{"formula": "In-Zn-O in the amorphous phase (In:Zn at. ratio 1:3)", "case": "O atom (of those within 4 Å) whose 1s level changes most at an O vacancy (charge 0)", "xc": "r2SCAN with a full core hole", "remark": "such values missed their lab check; a learned potential made the glass; most sites may ionize in a larger cell; some sites aren't minima in HSE06; some sites include a lasting rearrangement of the glass", "avg. O K-edge XAS ΔE_onset (3 sites bonded to 3 In + 1 Zn, ref. same atom without defect) [eV]": -0.47, "avg. O K-edge XAS ΔE_onset (8 sites bonded to 1 In + 3 Zn, ref. same atom without defect) [eV]": -0.31, "shift of the onset of the O K-edge absorption (relative to the same atom without the defect, mean over the 3 sites where it's bonded to 4 Zn) [eV]": -0.11, "⟨ΔE_centroid⟩ (O K-edge XAS, same atom with defect minus without, mean over 16 sites) [eV]": -0.02, "shift in the centre of gravity of the O K-edge absorption with respect to the same atom in the absence of the defect, minimum across 16 sites [eV]": -0.34, "highest value over 16 sites of the oxygen K-edge X-ray absorption centroid shift, referenced to the same atom without the defect [eV]": 0.13}
{"formula": "amorphous In-Ga-Zn oxide (In:Ga:Zn = 5:1:3)", "case": "O atom (of those within 4 Å) whose 1s level changes most at an O vacancy (charge +2)", "xc": "r2SCAN with a full core hole", "remark": "such values missed their lab check; a learned potential made the glass; some sites aren't minima in HSE06; some sites include a lasting rearrangement of the glass", "mean change in the oxygen K-edge X-ray absorption onset energy of the same atom on introducing the defect (16 sites) [eV]": -0.29, "shift of the O K-edge absorption threshold with respect to the same atom in the absence of the defect, minimum across 16 sites [eV]": -0.90, "shift in the O K-edge onset energy relative to the same atom in the defect-free structure, highest value among 16 sites [eV]": 0.13, "1σ width of the distribution of O K-edge absorption onset shifts over 16 sites [eV]": 0.30, "avg. O K-edge XAS ΔE_onset (3 sites bonded to 2 In + 2 Zn, ref. same atom without defect) [eV]": -0.65, "avg. O K-edge XAS ΔE_onset (4 sites bonded to 3 In + 1 Zn, ref. same atom without defect) [eV]": -0.07}
{"formula": "low-density a-InGaZnO4 (ρ = 5.53 g/cm³)", "case": "O atom (of a hydroxyl; neighbours Ga at 1.91 Å (which has 4 O), Zn at 2.01 Å (4 O), In at 2.41 Å (6 O); H at 0.996 Å; 1.0 Å from the defect) at interstitial H (charge +1; as a hydroxyl; nearest metals Zn at 2.4 Å, Ga at 2.5 Å, Ga at 2.5 Å, In at 2.6 Å and In at 3.0 Å)", "xc": "r2SCAN with half a core hole", "remark": "such values missed their lab check; a learned potential made the glass", "O K-edge NEXAFS onset shift referenced to the same atom without the defect [eV]": 2.01, "shift in the center of gravity of the O K-edge absorption relative to the same atom without the defect [eV]": 1.62}
{"formula": "amorphous InGaZnO_x (In/Ga/Zn molar ratio 2/1/1)", "case": "O atom (neighbours Zn at 2.00 Å (which has 3 O), In at 2.06 Å (5 O), In at 2.11 Å (5 O); 2.92 Å from the defect) at an O vacancy (charge 0; the missing O was bonded to 3 In and 1 Zn; nearest metals Zn at 1.8 Å, In at 1.9 Å, In at 2.1 Å, In at 2.2 Å and In at 3.6 Å)", "xc": "LAK with a full core hole on r2SCAN geometries", "remark": "such values missed their lab check; a learned potential made the glass; includes a lasting rearrangement of the glass", "O K-edge NEXAFS onset shift referenced to the same atom without the defect [eV]": -1.19, "shift in the center of gravity of the O K-edge absorption relative to the same atom without the defect [eV]": 0.08}
{"formula": "amorphous In2O3 (a-In2O3)", "case": "O atom (of a hydroxyl; neighbours In at 2.18 Å (which has 6 O), In at 2.23 Å (5 O), In at 2.36 Å (6 O); H at 0.984 Å; 0.98 Å from the defect) at interstitial H (charge +1; as a hydroxyl; nearest metals In at 2.5 Å, In at 2.6 Å, In at 2.9 Å, In at 3.1 Å and In at 3.3 Å)", "xc": "LAK with a full core hole on r2SCAN geometries", "remark": "such values missed their lab check; a learned potential made the glass; the structure isn't a minimum in HSE06", "O K-edge NEXAFS onset shift referenced to the same atom without the defect [eV]": 2.11, "shift in the center of gravity of the O K-edge absorption relative to the same atom without the defect [eV]": 0.74}
{"formula": "amorphous InGaZnO_x (In/Ga/Zn molar ratio 5/1/6)", "case": "O atom (of a hydroxyl; neighbours Zn at 2.05 Å (which has 4 O), In at 2.10 Å (6 O), In at 2.54 Å (6 O); H at 0.971 Å; 0.97 Å from the defect) at interstitial H (charge +1; as a hydroxyl; nearest metals Zn at 2.2 Å, Zn at 2.5 Å, In at 2.6 Å, In at 2.7 Å and Ga at 2.9 Å)", "xc": "LAK with a full core hole on r2SCAN geometries", "remark": "such values missed their lab check; a learned potential made the glass", "O K-edge NEXAFS onset shift referenced to the same atom without the defect [eV]": 2.35, "shift in the center of gravity of the O K-edge absorption relative to the same atom without the defect [eV]": 0.75}
{"formula": "amorphous In-Ga-Zn oxide (In:Ga:Zn = 1:1:4)", "case": "O atom (neighbours Zn at 1.89 Å (which has 3 O), Zn at 2.05 Å (5 O), Zn at 2.06 Å (4 O), Zn at 2.15 Å (4 O); 2.86 Å from the defect) at an O vacancy (charge 0; the missing O was bonded to 4 Zn; nearest metals Zn at 1.7 Å, Zn at 1.8 Å, Zn at 2.0 Å, Zn at 2.1 Å and Zn at 2.8 Å)", "xc": "LAK with a full core hole on r2SCAN geometries", "remark": "such values missed their lab check; a learned potential made the glass", "O K-edge NEXAFS onset shift referenced to the same atom without the defect [eV]": -0.25, "shift in the center of gravity of the O K-edge absorption relative to the same atom without the defect [eV]": -0.11}
{"formula": "amorphous InGaZnO_x (In/Ga/Zn molar ratio 2/2/1)", "case": "O atom (of a hydroxyl; neighbours Ga at 1.86 Å (which has 4 O), Ga at 1.92 Å (6 O); H at 0.996 Å; 1.0 Å from the defect) at interstitial H (charge +1; as a hydroxyl; nearest metals Ga at 2.3 Å, Ga at 2.4 Å, Ga at 2.6 Å, Zn at 2.7 Å and In at 2.7 Å)", "xc": "LAK with a full core hole on r2SCAN geometries", "remark": "such values missed their lab check; a learned potential made the glass", "O K-edge NEXAFS onset shift referenced to the same atom without the defect [eV]": 1.80, "shift in the center of gravity of the O K-edge absorption relative to the same atom without the defect [eV]": 1.37}
{"formula": "In-Zn-O in the amorphous phase (In:Zn at. ratio 1:1)", "case": "O atom (neighbours Zn at 1.92 Å (which has 4 O), Zn at 2.02 Å (4 O), In at 2.13 Å (6 O), Zn at 2.45 Å (5 O); 2.28 Å from the defect) at an O vacancy (charge 0; the missing O was bonded to 1 In and 3 Zn; nearest metals In at 1.5 Å, Zn at 1.7 Å, Zn at 2.4 Å, Zn at 2.4 Å and In at 3.4 Å)", "xc": "r2SCAN with half a core hole", "remark": "such values missed their lab check; a learned potential made the glass", "O K-edge NEXAFS onset shift referenced to the same atom without the defect [eV]": -0.01, "shift in the center of gravity of the O K-edge absorption relative to the same atom without the defect [eV]": -0.38}
{"formula": "amorphous Ga2O3 (a-Ga2O3)", "case": "O atom (of a hydroxyl; neighbours Ga at 1.92 Å (which has 4 O), Ga at 1.93 Å (5 O); H at 0.968 Å; 0.97 Å from the defect) at interstitial H (charge +1; as a hydroxyl; nearest metals Ga at 2.5 Å, Ga at 2.6 Å, Ga at 2.9 Å, Ga at 3.0 Å and Ga at 3.3 Å)", "xc": "r2SCAN with half a core hole", "remark": "such values missed their lab check; a learned potential made the glass", "O K-edge NEXAFS onset shift referenced to the same atom without the defect [eV]": 2.21, "shift in the center of gravity of the O K-edge absorption relative to the same atom without the defect [eV]": 1.18}
{"formula": "amorphous InGaZnO_x (In/Ga/Zn molar ratio 2/1/2)", "case": "O atom (neighbours Ga at 1.81 Å (which has 4 O), In at 2.01 Å (4 O), Zn at 2.02 Å (4 O); 1.88 Å from the defect) at an O vacancy (charge +2; the missing O was bonded to 2 In, 1 Ga and 1 Zn; nearest metals Ga at 2.1 Å, Zn at 2.4 Å, In at 2.4 Å, In at 2.6 Å and Ga at 3.2 Å)", "xc": "r2SCAN with a full core hole", "remark": "such values missed their lab check; a learned potential made the glass", "O K-edge NEXAFS onset shift referenced to the same atom without the defect [eV]": 0.13, "shift in the center of gravity of the O K-edge absorption relative to the same atom without the defect [eV]": -0.01}
{"formula": "amorphous InGaZnO_x (In/Ga/Zn molar ratio 4/2/3)", "case": "O atom (of a hydroxyl; neighbours Zn at 2.00 Å (which has 4 O), In at 2.13 Å (6 O), In at 2.22 Å (6 O); H at 1.026 Å; 1.03 Å from the defect) at interstitial H (charge +1; as a hydroxyl; nearest metals Zn at 2.2 Å, Zn at 2.6 Å, In at 2.6 Å, In at 2.7 Å and In at 2.8 Å)", "xc": "r2SCAN with half a core hole", "remark": "such values missed their lab check; a learned potential made the glass", "O K-edge NEXAFS onset shift referenced to the same atom without the defect [eV]": 1.96, "shift in the center of gravity of the O K-edge absorption relative to the same atom without the defect [eV]": 1.63}
{"formula": "In-Ga-O in the amorphous phase (In:Ga at. ratio 1:1)", "case": "O atom (neighbours Ga at 1.81 Å (which has 4 O), In at 2.06 Å (6 O), In at 2.30 Å (6 O); 2.9 Å from the defect) at an O vacancy (charge 0; the missing O was bonded to 1 In and 2 Ga; nearest metals Ga at 1.6 Å, In at 2.2 Å, Ga at 3.1 Å, Ga at 3.7 Å and In at 3.8 Å)", "xc": "LAK with a full core hole on r2SCAN geometries", "remark": "such values missed their lab check; a learned potential made the glass", "O K-edge NEXAFS onset shift referenced to the same atom without the defect [eV]": -0.19, "shift in the center of gravity of the O K-edge absorption relative to the same atom without the defect [eV]": -0.25}
{"formula": "amorphous InGaZnO_x (In/Ga/Zn molar ratio 1/3/2)", "case": "O atom (neighbours Ga at 1.81 Å (which has 3 O), Ga at 1.90 Å (4 O), Zn at 2.09 Å (4 O); 2.7 Å from the defect) at an O vacancy (charge +2; the missing O was bonded to 2 Ga and 1 Zn; nearest metals Ga at 2.3 Å, Zn at 2.7 Å, Ga at 3.2 Å, Ga at 3.4 Å and Zn at 3.5 Å)", "xc": "r2SCAN with half a core hole", "remark": "such values missed their lab check; a learned potential made the glass", "O K-edge NEXAFS onset shift referenced to the same atom without the defect [eV]": -1.12, "shift in the center of gravity of the O K-edge absorption relative to the same atom without the defect [eV]": -0.27}
{"formula": "In-Ga-O in the amorphous phase (In:Ga at. ratio 3:1)", "case": "O atom (of a hydroxyl; neighbours In at 2.13 Å (which has 6 O), Ga at 2.20 Å (5 O), In at 2.25 Å (5 O); H at 0.972 Å; 0.97 Å from the defect) at interstitial H (charge +1; as a hydroxyl; nearest metals In at 2.8 Å, Ga at 2.9 Å, In at 2.9 Å, In at 3.1 Å and In at 3.1 Å)", "xc": "r2SCAN with a full core hole", "remark": "such values missed their lab check; a learned potential made the glass; includes a lasting rearrangement of the glass", "O K-edge NEXAFS onset shift referenced to the same atom without the defect [eV]": 2.13, "shift in the center of gravity of the O K-edge absorption relative to the same atom without the defect [eV]": 0.88}
{"formula": "amorphous InGaZnO_x (In/Ga/Zn molar ratio 10/1/1)", "case": "O atom (of a hydroxyl; neighbours In at 2.08 Å (which has 5 O), In at 2.13 Å (6 O); H at 0.970 Å; 0.97 Å from the defect) at interstitial H (charge +1; as a hydroxyl; nearest metals In at 2.5 Å, In at 2.7 Å, Ga at 2.7 Å, In at 2.8 Å and In at 2.9 Å)", "xc": "r2SCAN with a full core hole", "remark": "such values missed their lab check; a learned potential made the glass; includes a lasting rearrangement of the glass", "O K-edge NEXAFS onset shift referenced to the same atom without the defect [eV]": 2.00, "shift in the center of gravity of the O K-edge absorption relative to the same atom without the defect [eV]": 1.03}